Computed values

Q: What does rev-vdW-DF2 give for the band of the Si-O stretch of OH bonded to Si (mixed with the bend of CH bonded to two C and Hf; the lower in wavenumber of 2 such; 2 modes per cell) at the reacting site after the step O-H* + HfCp(NMe2)3 → O-Hf(C5H5)(NMe2)2* + HNMe2 on α-cristobalite SiO2(101) with 4.9 single silanols per nm² (1.6 nm² cell) (remark: such values missed their lab check in r2SCAN+rVV10; the product may have lower forms)?
A: The harmonic freq. (intensity-weighted avg.) is 882 cm⁻¹.

Q: What does ωB97M-V/SMD//B3LYP-D4 with no outer waters give for aqueous [HfF4(H2O)4] (dodecahedral, singlet)?
A: The HOMO energy is -11.890 eV, the lowest unoccupied molecular orbital (LUMO) energy (state may be diffuse) is 0.645 eV, the continuum solvation energy is -143.8 kJ mol⁻¹ and the dipole moment is 4.36 D.